Calculated properties

Formula  Space group  System  observed  Functional  Result
Mg2Si (magnesium silicide)  Fm-3m  -  -  the study of doping limits (r2SCAN, against HSE06's band edges)  p-type pinning level E_pin − E_VBM -0.31 eV; depth of the n-type pinning level below the bottom of the conduction band -0.67 eV
BaGdO3 (barium gadolinium oxide)  R-3c  (11-20) surface plane  -  r2SCAN  surface formation energy 0.60 J/m²
Sr6Sn2O  P21/c  -  -  r2SCAN+rVV10  mean atomic volume 32.2 Å^3/atom
alpha-Mg  -  (10-10) surface plane  Mg (P63/mmc): mean surface energy = 0.79 J/m²  r2SCAN+rVV10  surface formation energy 0.79 J/m²